Simulation summary

formula & space group & theory & result \\
\hline
MoO$_{2}$F$_{2}$ & #26 & r²SCAN+rVV10 & average Bader volume of Mo 9.0 Å3; average Bader volume of O 15.6 Å3; average Bader volume of F 16.1 Å3 \\
Fe$_{2}$Y$_{5}$ & #15 & r2SCAN & density of electronic states at ε$_{F}$ 1.11 per eV per atom \\
CdCsAsCl$_{6}$ & #149 & r²SCAN+rVV10 & hull distance 82 meV per atom; cohesive energy per atom 2.81 eV per atom; crystallographic density D$_{x}$ 3.01 g cm⁻³ \\
PuRa$_{2}$S$_{6}$ & #137 & r²SCAN+rVV10 & magnetic moment per atom 0.00 μB/atom \\
NpH$_{2}$Br$_{8}$ & #12 & r²SCAN+rVV10 & nearest-neighbour bond length d(H–Br) 1.43 Å; nearest-neighbour bond length d(Np–Br) 2.61 Å \\
RbNa3Ca4Br12 & Im-3 & r²SCAN+rVV10 & electron effective mass for density of states calculations 0.35 mₑ; effective density of states in the conduction band at room temperature 5.2e+18 per cm³; E$_{CB2}$ − E$_{CB1}$ 0.63 eV; valence-band hole effective mass 3.8 mₑ; hole DOS effective mass 7.9 mₑ; effective valence band density of states (300 K) 5.6e+20 per cm³ \\
V$_{2}$NbTi$_{2}$B$_{6}$ & #65 & r2SCAN & ε′(633 nm) 3.6; imaginary part of the relative permittivity at 633 nm 22 \\
La2ZnMnO6 & C2/m & r²SCAN with spin–orbit coupling & MAE per unit volume 0.035 MJ/m³; magnetic anisotropy energy (MAE) 0.025 meV per magnetic atom \\
C7H12Li2O11S & P-1 & r²SCAN+rVV10 & C$_{44}$ 13.9 GPa; C$_{55}$ 8.1 GPa; C$_{66}$ 19.1 GPa; C$_{14}$ -1.2 GPa; C$_{15}$ -1.6 GPa; C$_{16}$ 0.7 GPa \\
RhBaO$_{2}$ & #63 & HSE06 & size of the largest magnetic moment inside any rhodium atomic sphere 0.28 Bohr magnetons \\
Zn$_{4}$Au$_{3}$Ba$_{2}$Ge & #115 & r2SCAN & density of states at the Fermi level with spin-orbit coupling 0.42 per eV per atom \\
sanguite (CuKCl$_{3}$) & - & r²SCAN+U+rVV10 & maximum spin moment within an atomic sphere 0.58 Bohr magnetons; energy change from the most favourable altermagnetic order to the most favourable competing order -7.9 meV per magnetic atom \\
Mn$_{2}$Co$_{3}$Li$_{7}$O$_{12}$ & #12 & r²SCAN+U & electron effective mass for density of states calculations 5.3 mₑ; effective density of states in the conduction band at room temperature 3e+20 per cm³; separation between the lowest conduction band and the next one of the same spin 0.06 eV; energy of the opposite-spin conduction band minimum above the CBM 0.45 eV; valence-band hole effective mass 4.9 mₑ; hole DOS effective mass 15 mₑ \\
Sr5As2OS & P4/mmm & r²SCAN+rVV10 & mean Bader effective charge Q$_{B}$ of Sr 1.44 e; mean Bader effective charge Q$_{B}$ of As -2.06 e; mean Bader effective charge Q$_{B}$ of O -1.53 e; mean Bader effective charge Q$_{B}$ of S -1.58 e \\
BiIn$_{4}$Ag & #12 & r2SCAN & ratio of absorption cross-section to particle volume for a small sphere suspended in water at wavelengths of 400 to 700 nm 8.1 μm²/μm³; ratio of absorption cross-section to particle volume for a small sphere suspended in water at wavelengths of 700 to 1350 nm 1.9 μm²/μm³ \\
BiThLiS & #129 & r2SCAN & hull distance 36 meV per atom; cohesive energy per atom 4.51 eV per atom; crystallographic density D$_{x}$ 7.98 g cm⁻³; E$_{form}$ (SOC) -1.306 eV per atom \\